Simulation summary

LC-ωPBE-D3(BJ)/SMD//B3LYP-D4 predicts that the aqueous-phase attack of the H2F3⁻ ion that cleaves the Si–N bond of Si(NH2)2(OH)-N(SiH3)2 (a cluster representing silicon nitride) (with 3 extra explicit water molecules and 1 M etchant, via an associative route) (remark: this method missed its lab check; probably overstates the barrier, as another protonated group would leave first; ωB97M-V's Si-N barriers are far below those from measured etch rates) has a Gibbs energy barrier at 25 °C (largest rise from the reactants or any minimum reached first) of 78.8 kJ/mol and a log10 of the Eyring rate per bond in s⁻¹ (25 °C, 1 mol/L of etchant) of -1.0. r2SCAN-D4/SMD//B3LYP-D4 gives the aqueous cleavage of the Zn-O bond of Zn(OH)(H2O)2-OZn(OH)(H2O)2 (a cluster model of an oxide of In, Ga, Zn or Sn, such as IGZO or ITO) by NH2OH (by its O) (3 added explicit waters, c(etchant) = 1 mol/L, via initial addition of the new group to the metal) (remark: this method missed its lab check; the metal has fewer neighbors than in many solids, so may react far more easily than its film; the metal may hold too few waters; ωB97M-V's barriers on metals are below measured ones; forms with a further bridge, which can be much lower, were left out) a Gibbs energy barrier at 25 °C (largest rise from the reactants or any minimum reached first, even off the path) of 30.2 kJ/mol and a log10 of the Eyring rate per bond in s⁻¹ (25 °C, 1 mol/L of etchant) of 7.5. ωB97M-V/C-PCM//B3LYP-D4 predicts that the aqueous AlCl2(H2O)-OAl(OH)2(H2O) + HCl reaction (Al–O cleavage, Al2O3 cluster model) (1 M pre-complexed etchant, +3 explicit H2O, new metal-ligand bond forms first) (remark: this method missed its lab check; the metal has fewer neighbors than in many solids, so may react far more easily than its film; the metal may hold too few waters; ωB97M-V's barriers on metals are below measured ones; forms with a further bridge, which can be much lower, were left out) has a Gibbs energy barrier at 25 °C (largest rise from the reactants or any minimum reached first) of 60.6 kJ/mol and a log10 of the Eyring rate per bond in s⁻¹ (25 °C, 1 mol/L of preassociated etchant) of 2.2. ωB97M-V/SMD//B3LYP-D4 predicts that the aqueous Cd(OH)(H2O)2-TeH + H3PO4 reaction (Cd–Te cleavage, CdTe cluster model) (3 added explicit waters, c(etchant) = 1 mol/L, via initial addition of the new group to the metal) (remark: this method missed its lab check; the metal has fewer neighbors than in many solids, so may react far more easily than its film; the metal may hold too few waters; ωB97M-V's barriers on metals are below measured ones) has a Gibbs energy barrier at 25 °C (largest rise from the reactants or any minimum reached first) of 51.9 kJ/mol and a log10 of the Eyring rate per bond in s⁻¹ (25 °C, 1 mol/L of etchant) of 3.7. PBE0-D3(BJ)/SMD//B3LYP-D4 predicts that the cleavage of the Si-O bond in the hydrogen silsesquioxane model cluster SiH(OSiH3)2-OSiH3 by aqueous HF2⁻ (associative alternative to the lowest reaction path identified, at 1 M etchant with 3 more explicit waters) (remark: this method missed its lab check; rough, as a constrained structure stands in for a saddle) has a Gibbs energy barrier at 25 °C (largest rise from the reactants or any minimum reached first) of 58.2 kJ/mol. ωB97M-V/C-PCM//B3LYP-D4 predicts that the aqueous cleavage of the Si-N bond of the silicon oxynitride cluster model Si(OSiH3)2(NH2)-NHSiH3 by F⁻ with NH4⁺ (3 more waters included explicitly, 1 mol dm⁻³ etchant with its components already associated, proceeds associatively, not by the lowest path found) (remark: this method missed its lab check; ωB97M-V's Si-N barriers are far below those from measured etch rates) has a Gibbs energy barrier at 25 °C (largest rise from the reactants or any minimum reached first) of 52.4 kJ/mol. LC-ωPBE-D3(BJ)/SMD//B3LYP-D4 predicts that Si–Si bond scission by aqueous OH⁻ in SiF3-Si(GeH3)3 (SiGe cluster model) (with 3 extra explicit water molecules and 1 M etchant, via an associative route) (remark: this method missed its lab check) has a Gibbs energy barrier at 25 °C (largest rise from the reactants or any minimum reached first) of 74.9 kJ/mol and a log10 of the Eyring rate per bond in s⁻¹ (25 °C, 1 mol/L of etchant) of -0.3. r2SCAN-D4/SMD//B3LYP-D4 gives the oxidation of SiH2(GeH3)-H (a cluster analogue of SiGe) at its Si-H bond by ethaneperoxoic acid in aqueous media (extra explicit H2O: 3, etchant: 1 M, path: alternative to the lowest found, mechanism: one-step oxidation) (remark: this method missed its lab check) a Gibbs energy barrier at 25 °C (largest rise from the reactants or any minimum reached first) of 95.7 kJ/mol. DLPNO-CCSD(T)/CBS//B3LYP-D4 plus ωB97M-V/SMD solvation gives Si–H bond cleavage in the silicon cluster model Si(SiH3)3-H by OH⁻ in aqueous solution (with 2 extra explicit water molecules and 1 M etchant, via an associative route) (remark: this method missed its lab check) a Gibbs energy barrier at 25 °C (largest rise from the reactants or any minimum reached first) of 75.6 kJ/mol and a log10 of the Eyring rate per bond in s⁻¹ (25 °C, 1 mol/L of etchant) of -0.4. LC-ωPBE-D3(BJ)/SMD//B3LYP-D4 gives the aqueous cleavage of the Zn-O bond of Zn(OH)(H2O)2-OZn(OH)(H2O)2 (a cluster model of an oxide of In, Ga, Zn or Sn, such as IGZO or ITO) by HF2⁻ (3 further explicit waters, etchant at 1 mol/L, a path on which the metal first binds the new group) (remark: this method missed its lab check; the metal has fewer neighbors than in many solids, so may react far more easily than its film; the metal may hold too few waters; ωB97M-V's barriers on metals are below measured ones; forms with a further bridge, which can be much lower, were left out) a Gibbs energy barrier at 25 °C (largest rise from the reactants or any minimum reached first) of 48.4 kJ/mol. LC-ωPBE-D3(BJ)/SMD//B3LYP-D4 predicts that the aqueous Si(OH)2F-OSiH3 + HF reaction (Si–O cleavage, SiO2 cluster model) (with 4 extra explicit water molecules and 1 M etchant, via an associative route) (remark: this method missed its lab check) has a Gibbs energy barrier at 25 °C (largest rise from the reactants or any minimum reached first) of 42.6 kJ/mol and a log10 of the Eyring rate per bond in s⁻¹ (25 °C, 1 mol/L of etchant) of 5.3. LC-ωPBE-D3(BJ)/SMD//B3LYP-D4 gives the aqueous cleavage of the Si-O bond of Si(CH3)2-O in the ring Si(CH3)2O(SiH2O)3 (a cluster model of a low-k organosilicate) by acid hydrolysis with H3O⁺ (3 further explicit waters, etchant at 1 mol/L, an alternative to the lowest path found, direct path with no adduct) (remark: this method missed its lab check; probably too high, as the hydronium must stay beside the bond) a Gibbs energy barrier at 25 °C (largest rise from the reactants or any minimum reached first) of 104.8 kJ/mol.